PBEsol ΔSCF on HSE06 geometries gives a Si atom (bonded to 1 F at 1.57 Å and 3 O at 1.58 to 1.61 Å; bonded to the added F; 4.3 Å into the amorphous SiO2 from the interface) at a Si dangling bond (backed by three O) with added F (charge 0; 4.6 Å into the amorphous SiO2 from the interface) in a stack of SiO2 on Si(110) (remark: atoms' shifts narrowly missed their lab check; one small model of the interface; the frozen core made Si's shifts 12% too large in test molecules; includes this model's interface dipole) a Si 2p core-level shift relative to the mean binding energy inside defect-free Si of 3.74 eV, an initial-state contribution to the Si 2p core-level shift relative to the mean line position inside the defect-free Si of 1.28 eV and a final-state component of the Si 2p CLS (vs. defect-free Si interior average) of 2.46 eV.